Q: What does r²SCAN give for lanthanum nickel palladium arsenide (LaNiPdAs2) (I-4m2, #119) (+0.5% isotropic strain within the (110) plane)?
A: The V/N is 18.6 Å³/atom.

Task: estimate the r²SCAN result for Mo2RuCu (Fm-3m).
Answer: lowest zone-center optical phonon frequency (negative if imaginary) -127.6 cm⁻¹

Task: estimate the GGA-PBEsol result for molybdenum cobalt phosphide (Mo2CoP) (Amm2, #38).
Answer: mass per unit volume 8.972 g/cm^3, mean nearest-neighbour (NN) spacing 2.282 Å, lattice constant a 3.324 Å, length of lattice vector b 3.508 Å, unit cell dimension c 8.947 Å and Mo-site bond distance averaged over the first neighbor shell 2.649 Å

Task: estimate the SevenNet-0 (machine-learned potential) result for Sc6TeS12 (R-3, #148).
Answer: V/N 21.1 Å³/atom